Computed values

Task: estimate the SevenNet-l3i5 (machine-learned potential) result for Lu5Se4O (I4/mmm).
Answer: bulk modulus B_0 72 GPa

Q: What does r²SCAN give for Ta2Nb2CN3 (Cm) (-1% uniaxial strain along [100])?
A: The average DOS within approximately ±0.2 eV of the Fermi level is 0.313 states/eV per atom, the strain-induced change in total energy is 1.870 meV/atom and the stress along the uniaxial loading direction (positive for tension) is -5.460 GPa.

Task: estimate the TM result for InGeTe3 (R-3).
Answer: theoretical VBM–CBM gap 0.81 eV

Task: estimate the r²SCAN result for Mg6MnAs2 (P-62c) (remark: not the ground state).
Answer: ΔE_f -0.19 eV atom⁻¹

Q: What does r²SCAN give for Li3AsO4 (P-43n) (+3% biaxial strain in the (001) plane)?
A: The theoretical E_g (direct) is 4.656 eV.

Q: What does PBEsol give for Rb2CaMgSb2 (Ima2)?
A: The ΔE_f is -0.69 eV atom⁻¹.

Q: What does MACE-MPA-0 (machine-learned potential) give for TiV2CrN4 (Imma) (Imma order with 46% unlike pairs)?
A: The average volume per atom is 8.7 Å³ per atom.

Q: What does MVS give for KRb2Ag3O6 (C2/m) (ordered C2/m structure with 67% unlike-atom pairs)?
A: The direction-averaged hole mass m_h (harmonic mean) is 1.705 mₑ.